First-principles data

HSE06-D3(BJ)//r2SCAN+rVV10 gives a neutral Sb atom on P's site in adsorbate-free InP(111)A in its (2×2) phase (1.80 nm² simulation cell) (remark: r2SCAN+rVV10 missed its lab check) a segregation energy L6 → L2 (4-fold), negative = favourable of -0.28 eV, a segregation energy L6 → L2 (3-fold), negative = favourable of -0.57 eV and a segregation energy from layer 6 to layer 4, negative if favorable of -0.13 eV.